| formula | symmetry | method | enthalpy of mixing ΔH_mix from the P4/nmm end members MnAlGe and MnAlSi [meV per atom] | Voigt-Reuss-Hill Poisson ratio ν_VRH | aggregate compressional wave velocity VP [km s⁻¹] | transverse wave speed cT in a polycrystalline solid [km s⁻¹] | elastic Debye temperature θD [K] |
|---|---|---|---|---|---|---|---|
| ordered MnAlSi0.25Ge0.75 | I4mm | PBEsol | 1.066 | 0.293 | 6.439 | 3.485 | 478.4 |